Computed values

| formula | symmetry | method | m_e* [m_0] |
|---|---|---|---|
| Sr2ScNbO6 | Fm-3m, no. 225 | N12 | 0.61 |